Simulation summary

At the r2SCAN level, monoclinic Li2SnO3 (remark: without LO-TO splitting) shows a highest Γ-point phonon frequency of 645 cm^-1.

At the r2SCAN level, the (10-12) surface of BaBe3O4 in P-62c shows a specific surface energy of 1.2 J m-2.

At the r2SCAN level, As2TeSe2 in P21/c shows a formation enthalpy of -0.1 eV per atom.

At the r2SCAN level, TbGa3 in P63/mmc shows a bulk modulus B_0 of 79 GPa.

At the PBEsol level, the Hf5Zr2N2(010) surface in C2/m shows an electron work function of 3.5 eV.

At the r2SCAN level, the Zr2Be2In(100) surface in P4/mbm shows an electron work function of 3.5 eV.

At the r2SCAN level, YRh6Sb4 in P-6m2 shows a formation enthalpy of -0.6 eV per atom.

At the r2SCAN level, an isolated N impurity in TaNb5C4 in C2/m shows an enthalpy of solution of N substituting for C of -2.39 eV, an E_sol(N_C) at the solubility limit of 0.18 eV and a relaxation volume of N on the C site of -1.4 Å3.

According to r2SCAN, the (0001) surface of Rb3YV2O8 in P-3m1 (remark: may be polar) has a specific surface energy of 0.7 J m-2.

According to r2SCAN, the (321) surface of CsCl-type LaAg in Pm-3m has a specific surface energy of 0.9 J m-2.

According to r²SCAN+rVV10, scheelite-type CaMoO4 in I4_1/a has a shear modulus of 43 GPa and a tensile modulus of 110 GPa. When it is measured, the shear modulus is 40 GPa (tetragonal, single crystal, 298 K, Hill average of single-crystal constants, adiabatic, ultrasonic pulse) and the Young's modulus is 103 GPa.

According to r2SCAN, the TiV4W(310) surface in C2/m has an electron work function of 4.8 eV.

At the HSE06 level, Ag16Hg8Sn7VSe8S24 in Cm shows a calculated energy gap of 1.1 eV.

According to r2SCAN, CaRh3 in C2/m has a mean E_vac for a set of vacancies of 1.42 eV.

At the HSE06 level, Ba2Zn(PO4)2 in C2/m shows a calculated smallest direct gap of 5.70 eV.

At the r²SCAN+U+rVV10 level, K2MnCl2F4 in I4/mmm (remark: the magnetic order is undecided) shows a largest atom-resolved magnetic moment of 2.57 μB, a net magnetization of 0.00 T and an energy of the lowest non-ferromagnetic order relative to the ferromagnetic state of 0.0 meV per magnetic atom.

According to r2SCAN, H_i in Co2AlSi2 in P-3m1 has a H–host binding energy for a single guest atom of -0.66 eV, an excess volume of the cell with one added H atom over the pristine cell of 2.3 Å3 and a Δμ_tot of the cell upon incorporation of a single H atom of 0.00 μB.

At the r²SCAN+rVV10 level, the (11-2) surface of BaAu2Sb2 in P21/m shows a specific surface energy of 0.7 J m-2.

At the r²SCAN+rVV10 level, Hf2BBi in P6_3/mmc shows a bulk modulus B_0 of 122 GPa.

According to r2SCAN, MnAu2 in I4/mmm (remark: the magnetic order is undecided) has a largest atom-resolved magnetic moment of 4.15 μB, a net magnetization of 0.98 T, a magnitude of the spin polarisation of the Fermi-level density of states of 14 % and an energy of the lowest non-ferromagnetic order relative to the ferromagnetic state of 2 meV per magnetic atom. When it is measured, the ordered moment is 3 μB (CaC2 type, for Mn) and the saturation moment per atom is 1.16 μB (tetragonal, in a saturating field, field-induced ferromagnetic state, extrapolated to infinite field and 0 K, magnetization).

According to DD-RSH-CAM with spin-orbit coupling, wurtzite CdS has a calculated smallest vertical gap relative to the band gap E_g, both from DD-RSH-CAM of 0.00 eV.

At the r²SCAN+U level, ScV2O6 in Cm shows a volume of 13 Å³ per atom.

According to r²SCAN+rVV10, In3GaSb4 in I-42m has a shear modulus of 25 GPa and a tensile modulus of 64 GPa.

According to r²SCAN+rVV10, Zr2AuSb3 in P-4m2 has a formation enthalpy of -0.4 eV per atom.